1. rhombohedral ZnInGaO4 (IGZO) (R3m), substitutional boron impurity at the indium site, q=+3, 1 unpaired electron, B off its site, ordered cell: DFT-r2SCAN displacement of B from the lattice site 0.78 Å
2. the reaction Mo(C6H6)2* → Mo(cyclo[CCHCHCHCHCH])(C6H6)* + H* on Mo(321) precovered with 10.8 O per nm², 1.67 nm² cell: harmonic transition-state theory on RPBE//rev-vdW-DF2 (remark: any barrier to entering the layer is left out; may be too fast, as any rise to the separated fragments isn't counted) log10 of the reaction probability per collision from the gas (300 °C, if the layer doesn't block it) -11.4
3. zinc-blende InP (F-43m), interstitial Ni, in the lowest form on its migration path: DFT-PBEsol (remark: the same calculation in r2SCAN missed its lab check) relaxation volume (charge 0) 3.7 Å³
4. reaction Hf(CH3O)(MeCp)2(NH)* → Hf(MeCp)2(NH)* + CH3O* on Hf/N-terminated HfN(100): harmonic transition-state theory on rev-vdW-DF2 (remark: this method missed its lab check on barriers; the barrier may be too low, as DFT didn't follow the whole path) log10 of the forward rate constant in s⁻¹ (200 °C) -1.0, log10 of the forward rate constant in s⁻¹ (300 °C) 1.4, log10 of the forward rate constant in s⁻¹ (400 °C) 3.1
5. reactant complex of the gas-phase ligand exchange InF3 + Si(CH3)3(N(CH3)2) → In(N(CH3)2)F2 + SiF(CH3)3, spin singlet: ωB97X-D3(BJ) Si-F distance (bond that the reaction forms) 3.52 Å, Si-F Mayer bond order (bond that the reaction forms) 0.02
6. amorphous In-Ga-Zn-O (In:Ga:Zn = 3:2:1), O atom (bonded to 3 In and 1 Ga; 2.60 Å from the defect) at an O vacancy (charge +2; the missing O was bonded to 4 In; nearest metals In at 2.2 Å, In at 2.4 Å, In at 2.5 Å, In at 2.5 Å and In at 3.0 Å): DFT-r2SCAN (remark: such values missed their lab check; a learned potential made the glass) quadrupole coupling C_Q of ¹⁷O 3.47 MHz, field-gradient asymmetry η 0.19
7. amorphous In-Ga-Zn-O (In:Ga:Zn = 2:1:2), O atom (bonded to 1 In and 2 Zn; 3.78 Å from the defect) at an O vacancy with one H 3.5 Å away (charge -1; as H on metal; the missing O was bonded to 2 In and 1 Zn; the metals nearest to the vacant site are In at 1.6 Å, Zn at 1.7 Å, Zn at 1.8 Å, In at 3.6 Å and Zn at 4.0 Å): DFT-r2SCAN (remark: such values missed their lab check; a learned potential made the glass; metals trap two of the electrons, and in HSE06 such forms are almost never as stable as charge +1) quadrupole coupling C_Q of ¹⁷O 4.86 MHz, field-gradient asymmetry η 0.83
8. O vacancy near the interface of amorphous SiO2 on single-layer MoS2, 8.0 Å into the amorphous SiO2 from interface 1, total charge 0, reaction: Si-Si + a free H atom → Si• + H-Si, or a bridge of H: HISS (remark: one path at one site in one model; may include a change elsewhere in the stack; not checked against measurements) forward barrier 0.05 eV, reverse barrier 1.81 eV, reaction energy (final less initial state) -1.75 eV
9. interstitial H near the interface of amorphous Y2O3 on amorphous SiO2, 2.0 Å into the amorphous SiO2 from interface 1, bonded to 1 O at charge +1, bonded to 1 Si at charge -1: DFT-r2SCAN (remark: one site in one model; includes a wider rearrangement of the stack; the H stays a proton, with its electrons on the stack's own atoms; not converged with the cell's size; the same calculation in HSE06 missed its lab check) effective correlation energy U (charge 0) -3.48 eV
10. α-cristobalite SiO2(101) surface with 4.9 single silanol groups/nm², reaction O-H* + GaCl3 → O-GaCl2* + HCl (first ligand exchange), 1.63 nm² supercell: r2SCAN+rVV10 (remark: not checked against measurements) adsorption energy before reaction (negative if bound) -1.31 eV, reaction energy (from the separated reactants to the separated products) -0.54 eV, reaction energy (from the separated reactants to the adsorbed products, before desorption) -0.94 eV, desorption energy of the gaseous product 0.40 eV
11. dissociation of [Bi(C2H7O7P2)(H2O)7]²⁺ into [Bi(C2H6O7P2)(H2O)6]⁺, H2O and H⁺ in water, ligand, in any protonation state: 1-hydroxyethane-1,1-diphosphonate: PBE0-D3(BJ)/SMD//B3LYP-D4 with 12 explicit outer waters (remark: the same calculation in ωB97M-V/SMD missed its lab check; the method's mean absolute error on like measurements is 2.2 log units) pKa at 25 °C -4.0
12. tetragonal strontium titanium trioxide (I4/mcm), substitutional manganese impurity at the titanium site, charge -1, spin 2, about C1 symmetry, nucleus: Ti with 6 O at 1.83 to 2.04 Å, 3.91 Å from the atom with the most spin: DFT-HSE06 (remark: some of the distortion may be the host's own) net spin on the atom (in its Voronoi cell) 0.021 electrons, net s spin on the atom (in its PAW sphere) 0.001 electrons, net p spin on the atom (in its PAW sphere) 0.002 electrons, net d spin on the atom (in its PAW sphere) 0.022 electrons